DFT results

Task: estimate the DFT-r2SCAN result for CaWB3 (P2_1/m).
Answer: Ca 3d partial density of states at the Fermi level per eV per Ca atom 0.27, W 5d partial density of states at the Fermi level per eV per W atom 0.55 and B 2p partial density of states at the Fermi level per eV per B atom 0.088

Task: estimate the DFT-r2SCAN result for Nb3Ir4Ga (P4/mmm).
Answer: shear modulus 115 GPa, Young's modulus (Y) 303 GPa, Poisson ratio 0.31, crystal density 15.1 g/cm³, bulk modulus of elasticity 271 GPa and universal anisotropy index A^U 0.28

Q: What does DFT-r2SCAN give for Sr3MgSi2O8 (C2/c)?
A: The average Bader charge of Sr is 1.64 e, the average Bader charge of Mg is 1.77 e, the average Bader charge of Si is 3.29 e and the average Bader charge of O is -1.66 e.

Q: What does DFT-r2SCAN give for SrRu2Ga2C (P4/mmm)?
A: The imaginary part of the dielectric constant due to interband transitions at 3 eV is 11 and the imaginary part of the dielectric constant due to interband transitions at 5 eV is 6.7.

Task: estimate the DFT-r2SCAN result for Sr2Rh4SbAs3 (P-4m2).
Answer: plasma energy 3.91 eV, RMS Fermi velocity 4.71 ×10⁵ m/s, λ × ρ0 16.0 ×10⁻¹⁶ Ω m², ωp,min 2.35 eV, largest intraband plasma frequency 4.49 eV and resistivity scaling figure of merit ρλ for the best axis 12.0 ×10⁻¹⁶ Ω m²

Task: estimate the r2SCAN+U result for LaY3Mo4O14 (P-1).
Answer: lanthanum 5d occupation number per atom 1.1, normalized first moment of the occupied La 5d projected density of states about the VBM -4.70 eV, lanthanum 4f occupation number per atom 0.2, normalized first moment of the occupied La 4f projected density of states about the VBM -3.50 eV, yttrium 4d occupation number per atom 1.1 and normalized first moment of the occupied Y 4d projected density of states about the VBM -4.47 eV

Q: What does r2SCAN+rVV10 give for Ba3AsAt2 (C2/m)?
A: The Fermi-level density of states g(EF) in the presence of SOC is 0.48 per eV per atom.

Q: What does DFT-r2SCAN give for Sr2ZnInO5 (Cmc21)?
A: The effective density of states at the valence band edge at 300 K is 7.9e+19 cm⁻³, the energy offset ΔE to the next same-spin valence band is 0.00 eV and the energy distance to the opposite-spin VBM is 0.17 eV.